DFT results

Task: estimate the DFT (r2SCAN) result for an O atom (bonded to 1 In, 1 Ga and 2 Zn at 1.85 to 2.42 Å) in low-density amorphous structure of InGaZnO4 at 4.75 grams per cubic centimetre (defect-free quenched configuration #6) (remark: such values missed their lab check; a learned potential made the glass).
Answer: quadrupole coupling C_Q of ¹⁷O 2.59 MHz and field-gradient asymmetry η 0.16